DFT results

Formula, Space group, System, Method, Remark, Result
solid Ga(C5H10NOS)(Et)2 (C5H10NOS has SMILES CCN(CC)C(=O)[S-]), -, "molecular crystal, space group P21/c, 4 formula units per primitive cell, hypothetical packing copied from the In analogue", rev-vdW-DF2, -, calculated density 1.485 g/cm3; length of the crystallographic unique axis 8.058 Å
amorphous InGaZnO4 quenched at 3 K/ps, -, "O atom (neighbours In at 2.05 Å (which has 5 O), In at 2.06 Å (4 O), In at 2.17 Å (5 O); 3.0 Å from the defect) at an O vacancy (charge +2; the missing O was bonded to 2 In, 1 Ga and 1 Zn; nearest metals In at 2.4 Å, In at 2.5 Å, Zn at 2.5 Å, Ga at 2.9 Å and Ga at 3.4 Å), 1 eV broadening, energy scale calibrated to ZnO's measured peak", r²SCAN with half a core hole, such values missed their lab check; a learned potential made the glass, oxygen K-edge XAS onset (0.25 Mb cross-section threshold) 530.76 eV; centroid energy of the O K-edge absorption spectrum between 528 and 548 eV 537.91 eV; O K-edge XAS peak position (1st of 2 peaks) 533.0 eV; position of the 2nd of 2 oxygen K-edge absorption peaks 535.8 eV
β-N4Si3, P6_3/m, "O_N, on the N site with 3 Si neighbours at a mean 1.73 Å, net spin 1 μB at charge 0 and 0 μB at charge -1", HISS, one charge is never the lowest (negative U); this method missed its lab check, (0/-) defect level above the top of the valence band 4.44 eV; (0/-) defect level below the bottom of the conduction band 2.19 eV
CHCHCHCHCCCHCH adsorbed on Si-terminated IrSi(011) (axes b < a < c), -, -, RPBE//rev-vdW-DF2, the same calculation in rev-vdW-DF2 missed its lab check, ΔEf [CH4(g)/H2(g) reference] 11.75 eV